Calculations on a (010)-cut slab of HfZr3Nb (thickness t ≈ 14 Å (ordered-cell indices), Ta substitution at the outermost Zr sites) with hybrid DFT (HSE06) yield a calculated electronic band gap of 0.00 eV.